Simulation summary

When TlAcTe2 (thallium actinium telluride) (space group R-3m, rhombohedral) is calculated with r2SCAN+rVV10, the ρ_calc is 7.18 g/cm^3, the energy relative to competing phases is 23 meV per atom and the cohesive energy (E_coh) is 4.13 eV atom⁻¹. We ran r2SCAN meta-GGA on Li2Sr3Al2ON4 (space group P2_1/c, monoclinic) and found that its ρ_calc is 4.12 g/cm^3, its energy relative to competing phases is 45 meV per atom and its cohesive energy (E_coh) is 4.53 eV atom⁻¹. We ran r2SCAN+U on the (001) face of HgMn6O13 (mercury manganese oxide) (space group P-1, triclinic) and found that its E_ads(H2O) on a metal or metalloid ion is -0.98 eV, its E_ads(NH3) on a metal or metalloid ion is -1.59 eV and its adsorption energy difference (H2O minus NH3) at a metal or metalloid cation site is 0.61 eV. We ran HSE06 hybrid DFT on Sr3Lu(BO3)3 (space group P6_3, hexagonal) and found that its calculated smallest valence-to-conduction band separation at the same k-point is 5.51 eV and its ρ_calc is 4.94 g/cm^3. We ran r2SCAN+rVV10 on KTiW3Si8N16 (space group P-6m2, hexagonal) and found that its mean atomic volume is 12.0 Å^3/atom. When Y2WN4 (yttrium tungsten nitride) (space group Pnma, orthorhombic) is calculated with HSE06 hybrid DFT, the formation energy per atom is -1.34 eV atom⁻¹. When intermetallic MnFeCo2 (space group P4/mmm, tetragonal) is calculated with r2SCAN meta-GGA, the compression modulus is 205 GPa. When Na3CuTe2 (sodium copper telluride) (space group Ibam, orthorhombic) is calculated with DD-r2SCANH with spin-orbit coupling, the calculated E_gap is 2.37 eV. When CuHf2N3 (copper hafnium nitride) (space group R-3m, rhombohedral) is calculated with r2SCAN meta-GGA, the ρ_calc is 9.94 g/cm^3, the energy relative to competing phases is 34 meV per atom and the cohesive energy (E_coh) is 6.59 eV atom⁻¹. We ran r2SCAN+rVV10 on InHF2 (space group Pnma, orthorhombic) and found that its ρ_calc is 4.44 g/cm^3, its energy relative to competing phases is 115 meV per atom and its cohesive energy (E_coh) is 3.45 eV atom⁻¹. In the lab, Pt0.5Ni0.5 (alloy, disordered fcc, Fm-3m) shows a band gap of 0 eV (a metal, no gap). We ran DFT-LDA on L10 NiPt (space group P4/mmm, tetragonal) (compare: elements) and found that its calculated LDA band gap is 0.00 eV. When intermetallic Fe2CoRu (space group F-43m, cubic) is calculated with r2SCAN meta-GGA, the mean atomic volume is 12.4 Å^3/atom. When Hf2Ta4Rh7Sb6As (space group P1, triclinic) is calculated with r2SCAN meta-GGA, the ρ_calc is 10.66 g/cm^3, the energy relative to competing phases is 13 meV per atom and the cohesive energy (E_coh) is 5.74 eV atom⁻¹. We ran r2SCAN+rVV10 on the (01-18) face of Sr2MgCdAs2Te (space group R3m, rhombohedral) and found that its E_surf is 0.71 J/m². We ran r2SCAN+rVV10 on Sr3BiAs3 (strontium bismuth arsenide) (space group P2_13, cubic) and found that its ρ_calc is 5.54 g/cm^3, its energy relative to competing phases is 4 meV per atom and its cohesive energy (E_coh) is 3.62 eV atom⁻¹. When ordered Hg0.5Zn0.5Sn0.75Ge0.25P2 (space group P-4, tetragonal) is calculated with r2SCAN+rVV10, the G is 40 GPa and the Young's modulus E is 101 GPa. We ran r2SCAN meta-GGA on Ti2Au3N (titanium gold nitride) (space group P-3m1, trigonal) and found that its net magnetic moment μ is 0.00 μ_B/atom. When ordered TiGe1.5Si0.5 (space group C222_1, orthorhombic) is calculated with r2SCAN meta-GGA, the adsorption energy E_ads of H at the r2SCAN level is -0.26 eV and the adsorption energy E_ads of Cl at the r2SCAN level is -1.98 eV. When BeZnGaAlSbAsTe2 (space group R3m) is calculated with r2SCAN+rVV10, the ρ_calc is 5.09 g/cm^3, the energy relative to competing phases is 50 meV per atom and the cohesive energy (E_coh) is 3.30 eV atom⁻¹. When ZnRe2N4 (space group P63/mmc) (elements: metals) is calculated with r2SCAN meta-GGA, the lowest antisite pair formation energy is 7.13 eV. When La6Nd2O10NF (space group P2/m, monoclinic) is calculated with r2SCAN meta-GGA, the G is 45 GPa and the Young's modulus E is 119 GPa. We ran r2SCAN+rVV10 on EuIn23As8Se23Br (space group Cm, monoclinic) (remark: the magnetic order is undecided) and found that its maximum atomic magnetic moment μ_max is 6.80 μ_B, its μ_0M_s is 0.05 T and its ferromagnetic stabilization energy relative to the lowest competing magnetic order is 0.0 meV per magnetic atom. When Cs12Bi3CuO11 (cesium bismuth copper oxide) (space group P1, triclinic) is calculated with the study of doping limits (r2SCAN+rVV10, against HSE06's band edges), the n-type doping limit below the conduction band minimum is 0.65 eV. We ran r2SCAN+rVV10 on Na9Ba10AgTe10F10 (space group P-4, tetragonal) and found that its net magnetic moment μ is 0.00 μ_B/atom. When the (001) face of La2Ru2Al2B (lanthanum ruthenium aluminum boride) (space group I4/mmm, tetragonal) is calculated with DFT (PBEsol), the workfunction is 2.22 eV. When Hf3C2S (space group P6_3/mmc, hexagonal) is calculated with r2SCAN meta-GGA, the G is 145 GPa and the Young's modulus E is 349 GPa. When RuOs2Te6 (ruthenium osmium telluride) (space group Pbca, orthorhombic) is calculated with r2SCAN+rVV10, the mean atomic volume is 22.0 Å^3/atom. When LaSiTe3 (space group P2_1/c, monoclinic) is calculated with r2SCAN+rVV10, the mean atomic volume is 32.1 Å^3/atom. We ran r2SCAN meta-GGA on Al2CS (space group I-42d, tetragonal) and found that its ρ_calc is 2.67 g/cm^3 and its cohesive energy (E_coh) is 5.16 eV atom⁻¹. When RbTi4TaO2N4 (space group P6_3/mmc, hexagonal) is calculated with r2SCAN+rVV10, the ρ_calc is 7.03 g/cm^3, the energy relative to competing phases is 78 meV per atom, the cohesive energy (E_coh) is 6.58 eV atom⁻¹ and the density of states at the Fermi energy is 0.25 per eV per atom. When BiInO4 (bismuth indium oxide) (space group P-42_1m, tetragonal) is calculated with r2SCAN meta-GGA, the compression modulus is 155 GPa. When thortveitite-type Ca2As2O7 (space group C2/m) is calculated with r2SCAN meta-GGA, the compression modulus is 88 GPa.